Compound, Symmetry, Theory, Remark, Result, measured
β-PbF2, -, RPBE, -, highest zone-center phonon frequency with LO-TO splitting 297 cm-1; ωLO(Γ) 297 cm-1, "zone-centre LO phonon 340 cm⁻¹ (fluorite, 100 K)"
pyrophanite (MnTiO3), "R-3, #148", "r2SCAN+U, with HSE06's ε∞", -, highest zone-center phonon frequency with LO-TO splitting 764 cm-1, -
orthorhombic terbium manganese oxide TbMnO3, "Pnma, #62", r2SCAN, with HSE06's ε∞, highest zone-center phonon frequency with LO-TO splitting 730 cm-1, -
orthorhombic K2SO4, -, r2SCAN, -, highest zone-center phonon frequency with LO-TO splitting 1189 cm-1, -